{"compound": "PdRhO3", "space_group": "No. 65", "method": "HSE06", "calculated electronic band gap [eV]": 0.16}
{"compound": "Na2Ti6O13", "space_group": "No. 12", "system": "structure relaxed at the r²SCAN level", "method": "G0W0 from HSE06", "calculated electronic band gap [eV]": 5.18, "experiment": "band gap 3.5 eV (powder)"}
{"compound": "Ba4RhCl3", "space_group": "P2/c", "method": "r2SCAN+rVV10", "calculated electronic band gap [eV]": 0.09}
{"compound": "kiddcreekite Cu6SnWS8", "method": "GW (G0W0 from r2SCAN)", "calculated electronic band gap [eV]": 1.56}
{"compound": "K4LaNp3S8", "space_group": "No. 166", "method": "HSE06", "calculated electronic band gap [eV]": 1.72}
{"compound": "ordered Ba0.6Sr0.4TiO3", "space_group": "No. 12", "system": "structure relaxed at the r²SCAN level", "method": "G0W0 from r2SCAN", "calculated electronic band gap [eV]": 3.26, "experiment": "Ba0.6Sr0.4TiO3 (alloy, Pm-3m): optical gap 3.1 eV (ceramic, UV-vis absorption)"}
{"compound": "TiFeCoAl", "space_group": "No. 216", "method": "GW (G0W0 from r2SCAN)", "calculated electronic band gap [eV]": 0.40}
{"compound": "RuGa2", "space_group": "Fddd", "method": "GW (G0W0 from HSE06)", "calculated electronic band gap [eV]": 0.55, "experiment": "band gap 0.42 eV (thermal gap)"}